Compound & System & Method & Remark & Molecular adsorption energy (negative if bound) [eV] \\
\hline
bare Ru(0001) & HCOOH adsorbed, 1.01 nm² cell & RPBE//r²SCAN+rVV10 & not checked against measurements & -0.16 \\
amorphous SiO2 with 4.1 OH per nm² & H2 adsorbed on a full inhibitor layer of hexamethyldisilazane (bound by SiMe3(NHSiMe3) + H* → SiC3H9* + SiC3H11N; 2.8 per nm²), 1.45 nm² cell & ωB97M-V//r²SCAN+rVV10 & r2SCAN+rVV10 missed its lab check on layers' densities and losses; one patch of a glass that a learned potential made; the slab has a lower form & -0.04 \\
amorphous Si3N4 with 4.3×10¹⁴ cm⁻² NH2 and 4.3×10¹⁴ cm⁻² NH & MoO2Cl2 adsorbed on a full inhibitor layer of dichlorodimethylsilane (bound by SiMe2Cl2 + H* → SiC2H6Cl* + HCl; 2.6 per nm²), 1.16 nm² of surface per supercell & HSE06-D3(BJ)//r²SCAN+rVV10 & not checked against measurements; one patch of a glass that a learned potential made; the slab has a lower form & -0.98 \\
non-crystalline Al2O3 with 7.2 surface OH groups per square nanometer & ethanethiol adsorbed, 1.11 nm² of surface per supercell & rev-vdW-DF2//r²SCAN+rVV10 & not checked against measurements; one patch of a glass that a learned potential made; the slab has a lower form & -0.76 \\